Calculated properties

1. Ti (space group P63/mmc), free-standing 0.87 nm diameter [2-1-10] nanowire, 10 atoms per repeat: r²SCAN (remark: magnetic here, unlike the bulk, perhaps spuriously; functionals differ widely on its moments; a lower magnetic state may have been missed) maximum magnetic moment per atomic site 1.03 μ_B, algebraically smallest magnetic moment on any atom (largest moment defined as positive) -1.03 μ_B, net magnetic moment per 10-atom cell (sum of atomic moments) 0.01 μ_B
2. Gd-doped rutile TiO<sub>2</sub> with 1 Gd replacing Ti and 1 interstitial H per 16 formula units, lowest arrangement found, stress-free, space group P1, the ideal rutile cell's axes a ≤ b: r²SCAN+rVV10 (remark: not checked against measurements; the rutile cell can't hold a distortion that may lower it; undoped rutile TiO2 comes out much too soft; includes local shifts around the defects) average Ti polar off-centering along a 0.011 Å, b component of the average Ti polar displacement 0.024 Å, mean Ti polar displacement along the c axis 0.029 Å
3. indium gallium oxide (amorphous, 2 In per 1 Ga), O atom (neighbours In at 2.13 Å (which has 6 O), In at 2.13 Å (6 O), In at 2.14 Å (5 O), In at 2.45 Å (6 O)), defect-free, quenched sample 7, 1 eV broadening, energy scale calibrated to ZnO's measured peak: r²SCAN with half a core hole (remark: such values missed their lab check; a learned potential made the glass) X-ray absorption onset E<sub>onset</sub> at the O K edge (0.25 Mb criterion) 531.38 eV, spectral centroid E<sub>c</sub> of the oxygen K-edge absorption in the range 528 to 548 eV 538.45 eV, photon energy of the 1st of 3 absorption maxima at the oxygen K edge 533.4 eV, O K-edge absorption peak energy (2nd of 3 peaks) 538.4 eV, hν at O K-edge XAS peak 3 of 3 545.6 eV
4. interfacial Ni in the Rh(111)/SiO<sub>2</sub>(0001) coincidence interface (crystalline SiO<sub>2</sub>, α-quartz structure, O-terminated), one solute atom per 0.81 nm², matched at 13:4 surface cells, rotated by 13.9°, SiO2 strained by -1.5% and -1.5%: GGA-PBEsol (remark: not checked against measurements; an idealized interface, with no sites tried inside the SiO2) segregation energy at the preferred site with respect to the substitutional position in bulk Rh (negative = exothermic) -0.79 eV